monoclinic hafnium oxide (space group P2₁/c, monoclinic), (V_O–Nb_Hf) defect complex, charge +2, spin 1/2, on the O site with 3 Hf at a mean 2.08 Å, about C1 symmetry, nucleus: Hf with 7 O at 2.04 to 2.30 Å, 3.48 Å from the atom with the most spin by PBEsol on HSE06 geometries (remark: hardly checked against measurements for such a metal; the isotropic part lacks core polarization) => ¹⁷⁷Hf isotropic hyperfine parameter a_iso 23.2 MHz, ¹⁷⁷Hf dipolar HFC A_dip (A∥ = A_iso + 2A_dip) 0.95 MHz